## orthorhombic TiZr3Se8 (#65), -1.5% uniaxial strain along [010]
SOGGA results
E(ε) − E(0): 2.628 meV/atom
uniaxial normal stress (compression negative): -2.254 GPa

## HfZr5C3N3 (Cm), -3.6% biaxial strain in the (001) plane, other dimensions held
PET-MAD-S 1.6 (machine-learned potential) results
E(ε) − E(0): 60.10 meV/atom
⟨σ_∥⟩ (tension positive): -23.44 GPa

## triclinic C10H6Se2 (#2), -1% biaxial strain in the (001) plane
rVV10 results
E(ε) − E(0): 0.147 meV/atom
⟨σ_∥⟩ (tension positive): -0.315 GPa

## orthorhombic Ni6VTa (#25), +3.6% biaxial strain in the (010) plane, other dimensions held
PET-OMat-S (machine-learned potential) results
E(ε) − E(0): 43.02 meV/atom
⟨σ_∥⟩ (tension positive): 15.06 GPa